Computed values

Task: estimate the optB88-vdW//r2SCAN+rVV10 result for the reaction Hf(NMe2)4 → C8H23HfN4* + H* (by C-H scission; Hf(NMe2)4 = tetrakis(dimethylamido)hafnium) at a full inhibitor layer of methanethiol (bound by MeSH → CH3S* + ½ H2; 8.1 per nm²), less one molecule per cell, on W (110), bare (cell footprint 1.48 nm²) (remark: not checked against measurements; a product has no bond to the surface, and might desorb; the reference layer relaxed to a lower form).
Answer: energy of the adsorbed products relative to the separated reactants 0.06 eV

Q: What does r2SCAN+rVV10//rev-vdW-DF2 give for the reaction Ti(NH)F3* → TiF3* + NH* on N/Ti-terminated TiN(100) (remark: this method puts whole depositions too far uphill)?
A: The reaction energy relative to isolated adsorbed species, without coadsorbate interactions is 2.24 eV.

Task: estimate the rev-vdW-DF2 result for CO2 dissociation to CO + O on Rh(111) with 9.9 preadsorbed CO per nm² (1.01 nm² of surface per periodic cell) (remark: not checked against measurements).
Answer: reaction energy relative to isolated adsorbed species, without coadsorbate interactions 0.30 eV

Q: What does r2SCAN+rVV10 give for the reaction Mo(C6H6)2 → C12H11Mo* + H* (by C-H scission) at a full inhibitor layer of (dimethylamino)trimethylsilane (bound by SiMe3(NMe2) → SiC5H14N* + ½ H2; 2.0 per nm²) on Mo (110), bare (cell footprint 1.54 nm²) (remark: not checked against measurements; a structure isn't fully relaxed; the inhibitors move aside, over an unknown barrier)?
A: The energy of the adsorbed products relative to the separated reactants is -0.87 eV.

Q: What does RPBE//rev-vdW-DF2 give for the β-Mo2N(001) surface reaction MoNBr3(ad) + H(ad) → MoNBr2(ad) + HBr(ad) (Mo/N termination) (remark: this method puts whole depositions too far uphill)?
A: The reaction energy relative to isolated adsorbed species, without coadsorbate interactions is 1.89 eV.

Q: What does rev-vdW-DF2//r2SCAN+rVV10 give for the reaction RuO4 → RuO4* (between the inhibitors) at a full inhibitor layer of ethanethiol (bound by EtSH → C2H5S* + ½ H2; 6.3 per nm²) on bare Ru(0001) (1.57 nm² cell) (remark: not checked against measurements; the inhibitors move aside, over an unknown barrier)?
A: The energy of the adsorbed products relative to the separated reactants is -1.89 eV.

Task: estimate the optB88-vdW//rev-vdW-DF2 result for the decomposition of adsorbed Nb(N(CH3)2) to an adsorbed Nb atom and adsorbed N(CH3)2 on the Si-terminated (10-12) surface of NbSi2 (remark: this method puts whole depositions too far uphill; the surface itself rearranges).
Answer: reaction energy relative to isolated adsorbed species, without coadsorbate interactions 0.20 eV

Task: estimate the optB88-vdW//r2SCAN+rVV10 result for the reaction SiMe3(NEt2) → C7H18NSi* + H* (by C-H scission; SiMe3(NEt2) = (diethylamino)trimethylsilane) on Cu (111), bare (cell footprint 0.88 nm²) (remark: not checked against measurements).
Answer: energy of the adsorbed products relative to the separated reactants -0.21 eV

Q: What does r2SCAN+rVV10//rev-vdW-DF2 give for the reaction SiCl2F2* → SiClF2* + Cl* on Ru/Si-terminated CsCl-type RuSi(110) (remark: not checked against measurements)?
A: The reaction energy relative to isolated adsorbed species, without coadsorbate interactions is -0.93 eV.

Task: estimate the r2SCAN+rVV10 result for the reaction O-[C4H12NSi]* + Ru(acac)3 → O-Ru(acac)2* + [C4H12NSi]acac (Ru(acac)3 = tris(acetylacetonato)ruthenium) at a full inhibitor layer of bis(dimethylamino)dimethylsilane (bound by SiMe2(NMe2)2 + H* → SiC4H12N* + C2H7N; 0.7 per nm²) on methylated amorphous SiO2 (a model of SiOCH), with 2.8 Si-CH3 and 1.4 OH per nm² (1.45 nm² cell) (remark: not checked against measurements; one patch of a glass that a learned potential made; the slab may have a lower form).
Answer: energy of the adsorbed products relative to the separated reactants 0.10 eV and ΔE, separated reactants → separated products 1.81 eV

Task: estimate the r2SCAN+rVV10//rev-vdW-DF2 result for the reaction AlH2(acac)* → AlH(acac)* + H* on Al/Co-terminated CoAl(110) (acac: acetylacetonate) (remark: this method puts whole depositions too far uphill; the slab's lower magnetic state isn't used).
Answer: reaction energy relative to isolated adsorbed species, without coadsorbate interactions -0.06 eV

Task: estimate the optB88-vdW//r2SCAN+rVV10 result for the reaction [C5H7O2]* + TiCl4 → Cl* + [C5H7O2]TiCl3 at a full inhibitor layer of acetylacetone (enol) (bound by Hacac + NH2* → C5H7O2* + NH3; 3.4 per nm²) on a-Si3N4 surface bearing 4.3 NH2 groups and 4.3 NH groups per nm² (cell footprint 1.16 nm²) (remark: not checked against measurements; its edge-sharing tetrahedra may be unusually reactive; one patch of a glass that a learned potential made; the slab has a lower form).
Answer: energy of the adsorbed products relative to the separated reactants -1.32 eV and ΔE, separated reactants → separated products -0.11 eV

Task: estimate the r2SCAN on r2SCAN+rVV10 geometries result for the reaction Si-CH3 + H2O → Si-OH + CH4 of one molecule with one Si-CH3 bond in amorphous organosilicate dielectric (SiCOH) averaging 0.67 methyl groups per silicon atom (simulated as Si27C18O45H54) (mean of representative bonds, n = 3) (remark: the same calculation in r2SCAN+rVV10 missed its lab check on reaction energies; the glass is a bond-switching model).
Answer: reaction energy ΔE (from the isolated molecule and bare glass, byproduct released as gas, negative if favorable) -1.28 eV

Q: What does RPBE//rev-vdW-DF2 give for the reaction Al(N(CH3)2)I2* → AlI2* + N(CH3)2* on Al-terminated θ-CuAl2(001) (remark: this method puts whole depositions too far uphill)?
A: The reaction energy relative to isolated adsorbed species, without coadsorbate interactions is 0.21 eV.

Task: estimate the r2SCAN+rVV10//rev-vdW-DF2 result for the reaction Ni(cyclo[CCHCHCHCH])(CH2CHCH2)* → Ni(CH2CHCH2)* + cyclo[CCHCHCHCH]* on Ni-terminated δ-Ni2Si(100) (axes b < a < c) (remark: this method puts whole depositions too far uphill).
Answer: reaction energy relative to isolated adsorbed species, without coadsorbate interactions 0.27 eV

Q: What does r2SCAN+rVV10//rev-vdW-DF2 give for NH3* → NH2* + H* on Ni(111) (remark: not checked against measurements)?
A: The reaction energy relative to isolated adsorbed species, without coadsorbate interactions is -0.06 eV.

Task: estimate the r2SCAN+rVV10 result for the reaction PCl3 → PCl* + Cl* + Cl* on unpassivated, adsorbate-free p(2x2) Si(100) with asymmetric surface dimers (cell footprint 1.18 nm²) (remark: not checked against measurements).
Answer: energy of the adsorbed products relative to the separated reactants -3.91 eV

Q: What does RPBE//rev-vdW-DF2 give for the CH3CH* → CH3* + CH* reaction on aluminum-terminated γ-TiAl(110) (remark: not checked against measurements)?
A: The reaction energy relative to isolated adsorbed species, without coadsorbate interactions is -0.16 eV.

Q: What does RPBE//rev-vdW-DF2 give for splitting of IrH(CO)* into co-products IrH* and CO* on the (111) face of iridium (remark: this method puts whole depositions too far uphill)?
A: The reaction energy relative to isolated adsorbed species, without coadsorbate interactions is 0.27 eV.

Q: What does r2SCAN+rVV10//rev-vdW-DF2 give for the conversion of adsorbed RuCl2(CO)3 and adsorbed AlCl3 into adsorbed RuCl(CO)3 and adsorbed AlCl4 on Al-terminated RuAl(100) (remark: this method puts whole depositions too far uphill)?
A: The reaction energy relative to isolated adsorbed species, without coadsorbate interactions is -0.82 eV.

Task: estimate the optB88-vdW//rev-vdW-DF2 result for SiHI* → SiI* + H* on the Si-terminated C54-TiSi2(111) surface (remark: not checked against measurements).
Answer: reaction energy relative to isolated adsorbed species, without coadsorbate interactions 0.10 eV

Task: estimate the rev-vdW-DF2 result for AlF2(a) → AlF(a) + F(a) on IrAl(110)-Al/Ir (remark: this method puts whole depositions too far uphill).
Answer: reaction energy relative to isolated adsorbed species, without coadsorbate interactions 0.85 eV

Task: estimate the rev-vdW-DF2 result for the elementary step Al(CH3)2* + ScBr3* → Al(CH3)2Br* + ScBr2* on Al/Sc-terminated Al3Sc(111) (remark: this method puts whole depositions too far uphill).
Answer: reaction energy relative to isolated adsorbed species, without coadsorbate interactions 0.91 eV

Task: estimate the r2SCAN+rVV10//rev-vdW-DF2 result for the decomposition CH2CNH* → CH2CN* + H* over Si-terminated IrSi(011), indexed with b < a < c (remark: not checked against measurements).
Answer: reaction energy relative to isolated adsorbed species, without coadsorbate interactions 0.42 eV

Q: What does PBE0-D3(BJ) on r2SCAN+rVV10 geometries give for the reaction Si-C + NH3 → Si-NH2 + H-C of one molecule with one Si-C bond in SiBCN (amorphous, 8 at% H, model formula Si28B24N54C8H10) (at one 1.77 Å bond picked for a low transition state and for a low product, with the attacked Si bonded to 2 N and 1 C, and the leaving C to 1 B and 2 Si at angles of 110° and 117° to the bond) (remark: the same calculation in r2SCAN+rVV10 missed its lab check on reaction energies; the glass is a bond-switching model; other bonds change too; this glass's gap and easiest reactions may be those of defects; the attacked bond doesn't fully break)?
A: The energy change on reaction, starting from the free gas and the gas-free glass (negative when favoured) is -2.65 eV.

Q: What does RPBE//rev-vdW-DF2 give for the reaction Rh(Me-amd)* + H* → Rh* + HMe-amd* on Al/Rh-terminated RhAl(110) (HMe-amd: N,N'-dimethylacetamidine, Me-amd: N,N'-dimethylacetamidinate) (remark: this method puts whole depositions too far uphill)?
A: The reaction energy relative to isolated adsorbed species, without coadsorbate interactions is 0.51 eV.

Task: estimate the RPBE//rev-vdW-DF2 result for the reaction Rh(cyclo[CCHCHCHCH])(C2H4)2* → Rh(C2H4)2* + cyclo[CCHCHCHCH]* on Si-terminated MnP-type RhSi(011) (axes b < a < c) (remark: this method puts whole depositions too far uphill).
Answer: reaction energy relative to isolated adsorbed species, without coadsorbate interactions -0.58 eV

Task: estimate the rev-vdW-DF2 result for the elementary step Si3H8(ads) + Cl(ads) → SiH3SiH2SiH2(ads) + HCl(ads) on tetragonal MoSi2(112) with Si termination (remark: not checked against measurements).
Answer: reaction energy relative to isolated adsorbed species, without coadsorbate interactions 0.59 eV

Task: estimate the r2SCAN+rVV10 result for the reaction Si-N + NH3 → Si-NH2 + H-N of one molecule with one Si-N bond in non-crystalline SiCN hydrogenated to 39 at.% H (cell formula Si36N22C28H54) (single site chosen for a low-energy product: bond length 1.79 Å, Si under attack bound to 4 N, departing N bound to 3 Si with angles of 112° and 127° to that bond) (remark: this method missed its lab check on reaction energies; the glass is a bond-switching model).
Answer: energy change on reaction, starting from the free gas and the gas-free glass (negative when favoured) -1.19 eV

Task: estimate the RPBE//rev-vdW-DF2 result for Ta(CH3)3(a) → Ta(CH3)2(a) + CH3(a) at the Si-terminated TaSi2(10-12) surface (remark: this method puts whole depositions too far uphill; the surface itself rearranges).
Answer: reaction energy relative to isolated adsorbed species, without coadsorbate interactions -0.62 eV

Task: estimate the rev-vdW-DF2//r2SCAN+rVV10 result for the reaction O-H* + HfCp2Me2 → O-Hf(C5H5)2Me* + CH4 (HfCp2Me2 = bis(cyclopentadienyl)dimethylhafnium) on hydroxylated m-ZrO2(-111) slab carrying 4.5 bridging OH per nm² (cell footprint 1.33 nm²) (remark: not checked against measurements).
Answer: energy of the adsorbed products relative to the separated reactants -2.42 eV, ΔE, separated reactants → separated products -2.42 eV and reaction energy for desorption of the gaseous product 0.00 eV

Q: What does rev-vdW-DF2 on r2SCAN+rVV10 geometries give for the reaction Al-O + H2O → Al-OH + H-O of one molecule with one Al-O bond in a-Al2O3 (mean of representative bonds, n = 3) (remark: the same calculation in r2SCAN+rVV10 missed its lab check on reaction energies; a learned potential made the glass; the search is unsure in glasses with a metal; many such bonds gave no path; at some sites the attacked bond doesn't fully break; at some sites it includes a lasting rearrangement of the glass)?
A: The energy change on reaction, starting from the free gas and the gas-free glass (negative when favoured) is 0.73 eV.